Simulation summary

When Hf2Ta2Rh [I4/mmm] is calculated with r²SCAN, the unscreened plasma energy of the conduction electrons is 4.80 eV, the lowest of the three principal unscreened plasma energies is 2.93 eV, the energy of the lowest plasmon mode is 20.11 eV, the −Re(ε)/Im(ε) at a wavelength of 633 nm is 0.12, the solar absorptance αs (opaque) is 37 % and the luminous transmittance of a 10 nm thick film is 24 %. We ran r²SCAN on orthorhombic Y3IrAg2 [#65] and found that its V/N is 22.4 A^3/atom.